Calculated properties

According to r²SCAN+D3(BJ)-ATM, K substituting for Cs in Cs2ThCl6 (space group Fm-3m) (1 in 8) has an energy of substitution of 0.55 eV.
According to SCAN, Ge replacing Re (Ge_Re) in ReSTe (space group F-43m, no. 216) (1 of 16 replaced) (remark: doubtful: it includes the strain energy of another functional's geometry) has an energy of substitution of 1.48 eV.
At the AM05 level, In replacing B (In_B) (next to 1 F and 3 O) in BiB2O4F (space group P32, no. 145) (1 of 6 replaced) (remark: doubtful: it includes the strain energy of another functional's geometry) shows an energy of substitution of 4.01 eV.
At the DFT-PBEsol level, Sr replacing Rb (Sr_Rb) in Cs2RbAlCl6 (space group Fm-3m, no. 225) (1 of 4 replaced) shows an energy of substitution of 0.80 eV.
According to DFT-HSE06, Hg substituting for Ga (5-fold site) in La2ZnGa3Al4 (space group P-4m2) (1 in 12) has an energy of substitution of -0.04 eV.
At the DFT-HSE06 level, Co substituting for Cu (site 1 of 2) in Cu3AsS4 (space group I-42m) (1 in 15) (remark: doubtful: it includes the strain energy of another functional's geometry) shows an energy of substitution of 2.10 eV.
According to HSE06+D3(BJ), As replacing S (As_S) (site 1 of 6) in NbWMoS6 (space group P3m1, no. 156) (1 of 24 replaced) has an energy of substitution of 2.39 eV.
At the DFT-r2SCAN level, Hf replacing La (Hf_La) in LaPdZn (space group P31m, no. 157) (1 of 9 replaced) shows an energy of substitution of 0.98 eV.